First-principles data

Task: estimate the harmonic transition-state theory on rev-vdW-DF2 result for the elementary step CH$_{3}$CH(CH$_{3}$)OH* → CH$_{3}$CH(CH$_{3}$)O* + H* on Ir(111) precovered with 1.9 cyclopentadienyl groups per nm² (1.61 nm² cell) (remark: this method missed its lab check on clean surfaces' barriers; the layer has a lower arrangement that the search missed; may be too fast, as any rise to the separated fragments isn't counted).
Answer: log10 of the forward rate constant in s⁻¹ (200 °C) 7.8, log10 of the forward rate constant in s⁻¹ (300 °C) 8.6 and log10 of the forward rate constant in s⁻¹ (400 °C) 9.2

Task: estimate the optB88-vdW on rev-vdW-DF2 geometries result for an ordered monolayer of the phosphonic acid C12H27O3P (R-PO(OH)2 → RPO3H* + ½ H2, R = dodecyl) on bare Ni(111) (4.81 molecules per nm², 1 per cell) (remark: not checked against measurements; uncertain by about 0.2 μB).
Answer: change in the ferromagnetic slab's spin moment on coating 0.2 μB per molecule

Task: estimate the RPBE//r2SCAN+rVV10 result for the etch step (*N)3Si(NH2) + HF(g) + H2O(g) → (*N)3SiF + H2O(g) + NH3(g) (HF replacing NH2, with H2O as the proton's relay) on β-Si$_{3}$N$_{4}$(10-10) with surface group densities of 4.5 nm⁻² for NH$_{2}$ and 4.5 nm⁻² for NH (1.32 nm² cell) (remark: r2SCAN+rVV10 missed its lab check on barriers; a proton is already shared or passed in the adsorbed state).
Answer: activation barrier (from the adsorbed state) 0.95 eV

Q: What does ωB97X-D3(BJ) give for the product complex of the gas-phase silylation HfI4 + SiHCl3 → Hf(SiCl3)I3 + HI (singlet)?
A: The H-I distance (bond that the reaction forms) is 1.61 Å and the H-I Mayer bond order (bond that the reaction forms) is 0.95.

Q: What does r2SCAN+rVV10 give for Ta(NtBu)(NEt2)3 adsorbed on bare wurtzite ZnO(10-10) (coverage 0.54 per nm², intact) (remark: not checked against measurements)?
A: The adsorption energy (negative if bound) is -3.17 eV.

Task: estimate the DFT-r2SCAN result for interstitial H in amorphous In2O3 (in cells of 150 atoms) (mean over sites) (remark: a learned potential made the glass; not checked against measurements; leaves out levels buried in the valence band, so may be too shallow; some of its traps are shallow in r2SCAN, and may ionise in a larger cell).
Answer: filled Kohn-Sham defect level relative to the conduction band minimum (charge -1, as a hydroxyl beside two trapped electrons) 0.04 eV

Task: estimate the binary-encounter-Bethe (BEB) theory on G0W0 levels//ωB97X-D3(BJ) result for gaseous GeEt2Cl2 (name: dichlorodiethylgermane) (remark: not checked against measurements).
Answer: total electron-impact ionization cross section at 12 eV 0.393 Å², total electron-impact ionization cross section at 15 eV 2.90 Å², total electron-impact ionization cross section at 20 eV 8.23 Å², total electron-impact ionization cross section at 30 eV 15.7 Å², total electron-impact ionization cross section at 50 eV 21.3 Å² and total electron-impact ionization cross section at 70 eV 22.2 Å²

Task: estimate the r2SCAN on r2SCAN+rVV10 geometries result for a C atom (in C3H8N; bonded to 3 H and C) of reacted Zr(NEtMe)4 (split into C9H24N3Zr (on Mo and O) and C3H8N (on Mo)) on p(2×1)-O/Mo(110) (0.5 ML, threefold hollow) (coverage 0.55 per nm²) (remark: other products may be lower).
Answer: Bader charge of C (ground state) 0.07 e, Bader charge of C (with the core hole, counting its charge) -1.09 e and adsorbate's gain of Bader electrons with the core hole (which overstates the charge transfer) 0.42

Task: estimate the RPBE//r2SCAN+rVV10 result for the etch step *Ti + *OH + HCl(g) → *Ti-Cl + H2O(g) (HCl turning OH into H2O) on hydroxylated anatase TiO2(001), with 4.7 terminal OH per nm² (1.28 nm² cell) (remark: not checked against measurements; a better way to the gas may need less).
Answer: overall barrier (largest rise from any state to a later one, desorption included) 1.72 eV

Q: What does r2SCAN ΔSCF on r2SCAN+rVV10 geometries give for a C atom (bonded to 3 H and Al; one of 3 alike) of intact adsorbed AlMe3 on TiN(111) with a complete NH monolayer at the would-be N positions (coverage 1.08 per nm²) (remark: not checked against measurements; an idealized termination; the hole is probably overscreened in this small cell)?
A: The core-level C 1s binding-energy shift (relative to C bonded to 3 H and Al in gaseous AlMe3, after adding the adsorbate-free surface's work function) is -3.31 eV and the final-state (screening) part of the C 1s shift (relative to C bonded to 3 H and Al in gaseous AlMe3, after adding the adsorbate-free surface's work function) is -1.61 eV.

Task: estimate the transition-state theory on ωB97M-V//r2SCAN+rVV10 result for the ligand transfer F* + Ga(NMe2)3 → NMe2* + GaF(NMe2)2, which hands NMe2 to a top Al atom (originally bonded to 4 F and 2 O) on non-crystalline AlOF (1.39 nm² cell) (remark: r2SCAN+rVV10 missed its lab check on barriers; a higher saddle may lie on the way; a lower path may exist; one site of one small amorphous model; the barrier may be largely the molecule's release from another site; the starting site has a lower form).
Answer: log10 of the rate constant of crossing the barrier in s⁻¹ (from the adsorbed state, 150 °C) -29.0, log10 of the rate constant of crossing the barrier in s⁻¹ (from the adsorbed state, 250 °C) -21.3 and log10 of the rate constant of crossing the barrier in s⁻¹ (from the adsorbed state, 350 °C) -16.0

Task: estimate the TASK result for V_O defect in the interface region of a-ZrO$_{2}$ on a-SiO$_{2}$ (3.0 Å into the amorphous ZrO2 from interface 2, at a site bonded to 4 Zr) (remark: one site in one model; a metastable level in HSE06; the glass itself may hold the carrier; the same calculation in HSE06 missed its lab check).
Answer: transition level above valence band of amorphous ZrO2 (+1/0) 4.01 eV

Q: What does one-shot HSE06 on r2SCAN+rVV10 orbitals and geometries give for a Pca2_1 ZrO$_{2}$ (100) slab in vacuum (6 cation layers) (polar axis c, 1×2 cell, bare, doped with 1 Nb for Zr and 1 N for O per 51 Å² cell, dopants in the middle layers) (remark: not checked against measurements; the doped film is only metastable)?
A: The solution energy (taking up monoclinic NbON and giving off monoclinic ZrO2) is 0.509 eV per Nb.

Task: estimate the DFT-HSE06 result for Er at the C position in silicon carbodiimide nitride (space group Aea2) (remark: the carriers may be the host's own; not checked against measurements).
Answer: zero phonon line (electron capture at charge 0) 3.24 eV, relaxation energy (electron capture at charge 0) 1.43 eV, emission peak if radiative (electron capture at charge 0) 1.81 eV and emission width at 300 K (electron capture at charge 0) 0.76 eV

Q: What does DFT-PBEsol give for the band of the rock of CH3 bonded to C (mixed with the skeletal bend at N bonded to two C and Hf; Hf-N stretch of N bonded to two C and Hf; the 6th highest in wavenumber of 7 such; one mode per cell) at the reacting site after the step O-H* + Hf(NEt2)4 → O-Hf(NEt2)3* + HNEt2 on α-cristobalite SiO2(101) with 4.9 single silanols per nm² (1.6 nm² cell) (remark: not checked against measurements; the product may have lower forms)?
A: The infrared intensity (per cell, field normal to the surface) is 3.8 km/mol.

Q: What does r2SCAN+rVV10//rev-vdW-DF2 give for H$_{2}$O* on cod-precovered Ru(0001) (1.3 cod/nm²) (1.59 nm² cell, cod: 1,5-cyclooctadiene) (remark: the same calculation in rev-vdW-DF2 missed its lab check on clean surfaces; the clean surface's cell may differ in width)?
A: The change in adsorption energy from the clean surface (positive if weaker) is 0.12 eV.